At the DFT-PBE level, monoclinic Sn3SiGe2C6(010) surface (Cm, monoclinic) (film thickness 5.1 Å) shows a mean nearest-neighbour (NN) spacing of 1.888 Å, a separation of the film's two opposite outermost atomic planes of 3.779 Å and a separation of the closest pair of atoms of 1.531 Å. According to DFT-PBEsol, a (110) slab of NiAl (nickel monoaluminide) (around 14 angstroms thick, outermost aluminum swapped out for platinum) has a mean nearest-neighbour (NN) spacing of 2.433 Å, a thickness between the outermost atoms of 12.29 Å and a separation between a replacement atom and the closest atom in the rest of the thin film of 2.481 Å.